Computed values

With DFT (PBEsol), we obtain for CdZnTe2 in P3m1 (-1.5% biaxial strain in the (0001) plane) a softest optical mode frequency at q = 0 (negative if unstable) of 31.64 cm⁻¹. With DFT (PBEsol), we obtain for α-LiH2N in I-4 (at 4 GPa) a softest optical mode frequency at q = 0 (negative if unstable) of 126.8 cm⁻¹, a one-third of the trace of the high-frequency dielectric tensor of 2.967, a directionally averaged long-wavelength refractive index of 1.722 and a birefringence (ne − no) of 0.031.